Calculated properties

formula  space group  system  method  result
stibioclaudetite (SbAsO₃)  P2₁/c  substitutional Ge on the Sb site  r2SCAN+rVV10, against HSE06's band edges  donor ionization energy ΔE_D from the conduction band edge 3.78 eV; acceptor level position above E_v 1.77 eV; depth of the deepest CTL from the closest band edge 1.77 eV
YGe₂  Cmmm  -  PBEsol  volume 20.6 Å³ per atom
Er₃Zn₇Ga₄  C2/m  -  r²SCAN  bulk modulus 90 GPa
ordered Mg₀.₅Hg₀.₅Te  R3m  substitutional Sb on the Te site  r2SCAN+rVV10, against HSE06's band edges  depth of the deepest CTL from the closest band edge 0.18 eV; donor ionization energy ΔE_D from the conduction band edge 0.85 eV; acceptor level position above E_v 0.18 eV; classical carrier capture barrier ΔE_b 1.30 eV; photon energy at the acceptor emission maximum 0.75 eV